We ran rev-vdW-DF2 on an ordered monolayer of the alkyne C8H6 (R-C≡CH → RCC* + ½ H2, R = phenyl) on bare Al(111) (4.84 molecules per nm², 2 per cell) (remark: not checked against measurements) and found that its substrate work function before coating is 4.24 eV.
When an ordered monolayer of the phosphonic acid C2H7O3P (R-PO(OH)2 → RPO3H* + ½ H2, R = ethyl) on bare Ir(111) (4.49 molecules per nm², 2 per cell) is calculated with BEEF-vdW on rev-vdW-DF2 geometries (remark: not checked against measurements), the substrate work function before coating is 5.72 eV.
When an ordered monolayer of the phosphonic acid C8H19O3P (R-PO(OH)2 → RPO3H* + ½ H2, R = octyl) on bare CoSi2(111), ending in a Si-Co-Si trilayer (surface density 4.1 molecules per nm², 2 in each cell) is calculated with BEEF-vdW on rev-vdW-DF2 geometries (remark: not checked against measurements), the substrate work function before coating is 5.37 eV.
When an ordered monolayer of the amine C12H27N (R-NH2 → RNH2*, R = dodecyl) on bare Ta(110) (4.35 molecules per nm², 1 per cell) is calculated with optB88-vdW on rev-vdW-DF2 geometries (remark: not checked against measurements; noisy by about 0.05 eV), the substrate work function before coating is 4.99 eV.
When an ordered monolayer of C6H6O (R-OH → RO* + ½ H2, R = phenyl) on Cu(100) (clean surface) (surface density 4.51 molecules per nm², 2 in each cell) is calculated with optB88-vdW on rev-vdW-DF2 geometries (remark: not checked against measurements; noisy by about 0.05 eV), the substrate work function before coating is 4.83 eV.
We ran r2SCAN+rVV10 on rev-vdW-DF2 geometries on an ordered monolayer of the thiol C4H10S (R-SH → RS* + ½ H2, R = butyl) on bare θ-TaN(0001), ending in Ta (4.48 molecules per nm², 1 per cell) (remark: not checked against measurements) and found that its substrate work function before coating is 5.25 eV.